Calculated properties

| Crystal | Symmetry | Case | Functional | Remark | Isotropic HFCC of magnesium-25 [MHz] | ²⁵Mg axial hyperfine parameter b (A∥ = a + 2b) [MHz] |
|---|---|---|---|---|---|---|
| MgO | #225 | platinum incorporated on the magnesium sublattice (Pt_{Mg}), charge +1, spin 1/2, about D4h symmetry, nucleus: Mg with 6 O at 2.02 to 2.11 Å, 4.28 Å from the atom with the most spin, mean of 2 alike | PBEsol on HSE06 geometries | the isotropic part lacks core polarization | -6.93 | -0.66 |
| HfO4Zr | #7 | defect pair of hydrogen at an interstitial site and magnesium incorporated on the hafnium sublattice (H_{i}–Mg_{Hf}), polar orthorhombic phase, Hf and Zr in alternate (001) planes, charge 0, spin 1/2, about C1 symmetry, nucleus: Mg with 7 O at 2.06 to 2.36 Å and 1 H at 2.14 Å, part of the defect, 2.1 Å from the atom with the most spin | DD-PBE0 on HSE06 geometries | this charge is never the stable one; the isotropic part lacks core polarization | 2.80 | -0.24 |
| sapphire (Al2O3) | - | defect pair of magnesium incorporated on the aluminum sublattice and calcium incorporated on the aluminum sublattice (Mg_{Al}–Ca_{Al}), charge -1, spin 1/2, about C1 symmetry, nucleus: Mg with 6 O at 1.91 to 2.21 Å, part of the defect, 1.99 Å from the atom with the most spin | DD-PBE0 on HSE06 geometries | the isotropic part lacks core polarization | 3.94 | 0.14 |
| wurtzite AlN | #186 | defect pair of titanium incorporated on the aluminum sublattice and magnesium incorporated on the aluminum sublattice (Ti_{Al}–Mg_{Al}), charge +1, spin 1/2, about Cs symmetry, nucleus: Mg with 4 N at 1.98 to 2.21 Å, part of the defect, 2.21 Å from the atom with the most spin | HSE06 | the isotropic part lacks core polarization | 8.52 | -2.09 |